Computed values

Si(100)(2×1) with two F atoms per dimer (one on each Si), etch step (*Si)2(*SiF)SiF + HF(g) → (*Si)(*SiF)SiF2 + *SiH (HF breaking the Si-Si back bond; biaxially strained by -2%), A_cell = 1.14 nm² by HSE06-D3(BJ)//r2SCAN+rVV10 (remark: its k-points omit Γ, so the gap may be too wide) -> calculated E_gap (thin slab, incl. surface states, before reaction) 1.87 eV, pre-reaction highest occupied energy level of the slab with respect to vacuum -6.96 eV, lowest unoccupied level of the slab relative to the vacuum level before reaction -5.09 eV, calculated thin-slab energy gap at the reaction saddle point, taking surface states into account 1.74 eV, calculated post-reaction thin-slab bandgap (products adsorbed, surface states included) 1.89 eV
(101) surface of α-cristobalite SiO2 with a single-silanol density of 4.9 nm⁻², etch step (*O)3SiF + HF(g) + iPrOH(g) → (*O)2SiF2 + *OH + CH3(CH(CH3)(OH))(g) (HF breaking the Si-O back bond, with iPrOH as the proton's relay), A_cell = 1.63 nm² by HSE06-D3(BJ)//r2SCAN+rVV10 -> calculated E_gap (thin slab, incl. surface states, before reaction) 7.75 eV, pre-reaction highest occupied energy level of the slab with respect to vacuum -9.16 eV, lowest unoccupied level of the slab relative to the vacuum level before reaction -1.41 eV, calculated thin-slab energy gap at the reaction saddle point, taking surface states into account 7.39 eV, calculated post-step slab gap (thin slab, incl. surface states, free of gaseous products) 7.81 eV, highest occupied eigenvalue of the reacted slab, referenced to the vacuum level, with no gas-phase products present -9.35 eV